Calculated properties

[HISS] Co7Al (Fm-3m) (remark: doubtful: the cells may be in different spin or electronic states, so their differences needn't come from the stated change): density of states within about 0.4 eV of the Fermi level = 0.264 states/eV per atom, spin polarisation near the Fermi level = -17.83 %, largest spin moment on one atom = 1.743 μB
[BEEF-vdW] TaRu2Rh (P4/mmm, no. 123), neutral tantalum-site vacancy, periodic cell with 32 atoms: density of states within about 0.4 eV of the Fermi level = 1.077 states/eV per atom
[rVV10] TiTaSn (I4/mmm, no. 139): energy of formation = -0.13 eV/atom
[DFT (PBEsol)] NdIrSi3 (I4mm, no. 107): lattice constant a = 4.184 Å, lattice constant c = 9.805 Å